Relaxed structures from a DFT study of an SnS-type monolayer of PbSnSeTe (Sn and Te above, Pb and Se below)

They can include metastable forms, forms that only their symmetry keeps from distorting, and reference structures, such as a clean host or a free molecule. Many lattices were held, and may come from another functional.

A free-standing sheet (1 Pb, 1 Se, 1 Sn and 1 Te atoms), loosely relaxed in r2SCAN+rVV10 with the lattice free:
4
Lattice="4.4901 0 0 0 4.435 0 0 0 18" pbc="T T F"
Se 0.117 0 7.603
Pb 2.582 2.218 7.565
Sn 0.211 0 10.306
Te 2.353 2.218 10.527

A free-standing sheet (1 Pb, 1 Se, 1 Sn and 1 Te atoms), relaxed in r2SCAN+rVV10 with the lattice free:
4
Lattice="4.4777 0 0 0 4.4397 0 0 0 17" pbc="T T F"
Pb 2.549 2.22 7.022
Se 0.13 0 7.055
Sn 0.212 0 9.758
Te 2.358 2.22 9.983

A free-standing sheet (1 Pb, 1 Se, 1 Sn and 1 Te atoms), relaxed in r2SCAN+rVV10:
4
Lattice="4.4777 0 0 0 4.4397 0 0 0 17" pbc="T T F"
Se 0.193 0 7.047
Pb 2.432 2.22 7.026
Sn 0.193 0 9.748
Te 2.432 2.22 9.987

A free-standing sheet (1 Pb, 1 Se, 1 Sn and 1 Te atoms), relaxed in r2SCAN+rVV10:
4
Lattice="4.4777 0 0 0 4.4397 0 0 0 17" pbc="T T F"
Pb 2.546 2.212 7.033
Se 0.131 0.005 7.065
Sn 0.213 4.436 9.767
Te 2.359 2.227 9.994

A free-standing sheet (1 Pb, 1 Se, 1 Sn and 1 Te atoms), relaxed in r2SCAN+rVV10 with the lattice free:
4
Lattice="4.4477 0 0 0 4.4477 0 0 0 17" pbc="T T F"
Se 0.191 0 7.046
Pb 2.415 2.224 7.025
Sn 0.191 0 9.748
Te 2.415 2.224 9.989

A free-standing sheet (1 Pb, 1 Se, 1 Sn and 1 Te atoms), relaxed in r2SCAN+rVV10 with the lattice free:
4
Lattice="4.4547 0.0064 0 0.0064 4.4547 0 0 0 17" pbc="T T F"
Pb 2.489 2.297 7.021
Se 0.163 4.42 7.05
Sn 0.201 0.009 9.753
Te 2.382 2.19 9.984

A free-standing sheet (1 Pb, 1 Se, 1 Sn and 1 Te atoms), relaxed in r2SCAN+rVV10:
4
Lattice="4.4777 0 0 0 4.4397 0 0 0 17" pbc="T T F"
Pb 2.432 2.312 7.021
Se 0.193 4.391 7.051
Sn 0.193 0.013 9.753
Te 2.432 2.164 9.983

A free-standing sheet (1 Pb, 1 Se, 1 Sn and 1 Te atoms), relaxed in r2SCAN+rVV10 while held at one point of the path of reversal:
4
Lattice="4.4777 0 0 0 4.4397 0 0 0 17" pbc="T T F"
Pb 2.346 2.209 7.033
Se 0.243 0.006 7.061
Sn 0.177 4.437 9.762
Te 2.483 2.227 9.994

A free-standing sheet (1 Pb, 1 Se, 1 Sn and 1 Te atoms), relaxed in r2SCAN+rVV10:
4
Lattice="4.4777 0 0 0 4.4397 0 0 0 17" pbc="T T F"
Pb 2.315 2.22 7.019
Se 0.256 0 7.052
Sn 0.173 0 9.755
Te 2.505 2.22 9.981

A free-standing sheet (1 Pb, 1 Se, 1 Sn and 1 Te atoms), relaxed in r2SCAN with the lattice free:
4
Lattice="4.5414 0 0 0 4.4514 0 0 0 17" pbc="T T F"
Se 0.1 0 7.115
Pb 2.64 2.226 7.055
Sn 0.234 0 9.817
Te 2.35 2.226 10.013

A free-standing sheet (1 Pb, 1 Se, 1 Sn and 1 Te atoms), relaxed in r2SCAN:
4
Lattice="4.5414 0 0 0 4.4514 0 0 0 17" pbc="T T F"
Pb 2.466 2.226 7.04
Se 0.196 0 7.065
Sn 0.196 0 9.763
Te 2.466 2.226 9.996

A free-standing sheet (1 Pb, 1 Se, 1 Sn and 1 Te atoms), relaxed in r2SCAN:
4
Lattice="4.5414 0 0 0 4.4514 0 0 0 17" pbc="T T F"
Pb 2.64 2.222 7.035
Se 0.099 0.001 7.093
Sn 0.234 0.001 9.796
Te 2.349 2.227 9.992

A free-standing sheet (1 Pb, 1 Se, 1 Sn and 1 Te atoms), relaxed in r2SCAN:
4
Lattice="4.5414 0 0 0 4.4514 0 0 0 17" pbc="T T F"
Se 0.978 0 6.798
Pb 2.688 2.226 7.43
Sn 4.541 0 9.393
Te 1.658 2.226 10.379

A free-standing sheet (1 Pb, 1 Se, 1 Sn and 1 Te atoms), relaxed in r2SCAN with the lattice free:
4
Lattice="4.469 0 0 0 4.469 0 0 0 17" pbc="T T F"
Pb 2.427 2.234 7.038
Se 0.192 0 7.061
Sn 0.192 0 9.763
Te 2.427 2.234 10.001

A free-standing sheet (1 Pb, 1 Se, 1 Sn and 1 Te atoms), relaxed in r2SCAN with the lattice free:
4
Lattice="4.485 0.0141 0 0.0141 4.485 0 0 0 17" pbc="T T F"
Pb 2.539 2.346 7.03
Se 0.154 4.433 7.071
Sn 0.213 0.02 9.773
Te 2.38 2.188 9.99

A free-standing sheet (1 Pb, 1 Se, 1 Sn and 1 Te atoms), relaxed in r2SCAN:
4
Lattice="4.5414 0 0 0 4.4514 0 0 0 17" pbc="T T F"
Pb 2.466 2.362 7.032
Se 0.196 4.378 7.072
Sn 0.196 0.022 9.772
Te 2.466 2.141 9.988

A free-standing sheet (1 Pb, 1 Se, 1 Sn and 1 Te atoms), relaxed in r2SCAN while held at one point of the path of reversal:
4
Lattice="4.5414 0 0 0 4.4514 0 0 0 17" pbc="T T F"
Pb 2.397 2.21 7.035
Se 0.25 0.008 7.065
Sn 0.168 4.45 9.764
Te 2.508 2.235 9.991

A free-standing sheet (1 Pb, 1 Se, 1 Sn and 1 Te atoms), relaxed in r2SCAN:
4
Lattice="4.5414 0 0 0 4.4514 0 0 0 17" pbc="T T F"
Pb 2.292 2.226 7.024
Se 0.291 0 7.078
Sn 0.157 0 9.78
Te 2.583 2.226 9.981

A free-standing sheet (1 Pb, 1 Se, 1 Sn and 1 Te atoms), relaxed in PBEsol:
4
Lattice="4.4018 0 0 0 4.4012 0 0 0 17" pbc="T T F"
Se 0.19 0 7.059
Pb 2.39 2.201 7.107
Sn 0.189 0 9.764
Te 2.391 2.201 10.07

A free-standing sheet (1 Pb, 1 Se, 1 Sn and 1 Te atoms), relaxed in PBEsol with the lattice free:
4
Lattice="4.4011 -0.0003 0 -0.0003 4.4011 0 0 0 17" pbc="T T F"
Se 0.189 0 6.994
Pb 2.39 2.201 7.042
Sn 0.19 0.001 9.699
Te 2.389 2.2 10.006

A free-standing sheet (1 Pb, 1 Se, 1 Sn and 1 Te atoms), relaxed in LDA:
4
Lattice="4.3621 0 0 0 4.3615 0 0 0 17" pbc="T T F"
Se 0.188 0 7.075
Pb 2.369 2.181 7.107
Sn 0.187 0 9.762
Te 2.369 2.181 10.056

A free-standing sheet (1 Pb, 1 Se, 1 Sn and 1 Te atoms), relaxed in LDA with the lattice free:
4
Lattice="4.3616 -0.0001 0 -0.0001 4.3616 0 0 0 17" pbc="T T F"
Se 0.188 0 7.009
Pb 2.369 2.181 7.042
Sn 0.188 0 9.697
Te 2.368 2.18 9.991

A free-standing sheet (4 Pb, 4 Se, 4 Sn and 4 Te atoms), loosely relaxed in r2SCAN+rVV10:
16
Lattice="8.9554 0 0 0 8.8793 0 0 0 17" pbc="T T F"
Pb 2.297 2.111 7.038
Pb 6.773 2.12 7.04
Pb 6.775 6.549 7.038
Pb 2.296 6.562 7.04
Se 0.161 4.412 7.068
Se 4.648 4.407 7.068
Se 0.171 8.847 7.068
Se 4.638 8.851 7.068
Sn 0.106 4.383 9.769
Sn 4.596 4.368 9.769
Sn 0.118 8.807 9.769
Sn 4.584 8.822 9.769
Te 2.413 2.194 10.002
Te 6.888 2.195 10.004
Te 2.41 6.634 10.004
Te 6.89 6.633 10.002
